Compound	Space group	Method	Result
MgPd3B	Cm	r2SCAN meta-GGA	reflectance (450 nm) 49 %; reflectance (550 nm) 48 %; reflectance (633 nm) 52 %; reflectance (650 nm) 53 %
YCo2Zn10	Fmmm	r2SCAN meta-GGA	elastic constant (C44) 86.4 GPa; elastic constant (C55) 41.0 GPa; elastic constant (C66) 50.6 GPa